First-principles data

r2SCAN+SOC predicts that Ti2VMo2 in R-3m (remark: doubtful: it includes the strain energy of another functional's geometry) has a formation enthalpy of -0.07 eV/atom.
HSE06 predicts that Pt8Ga in I4/mmm (remark: doubtful: it includes the strain energy of another functional's geometry) has a formation enthalpy of -0.27 eV/atom.
HSE06 gives MgCdZnSe3 in P63mc a formation enthalpy of -1.00 eV/atom.
SCAN+rVV10 predicts that WZnAl2 in I-4m2 (remark: doubtful: it includes the strain energy of another functional's geometry) has a formation enthalpy of -0.14 eV/atom.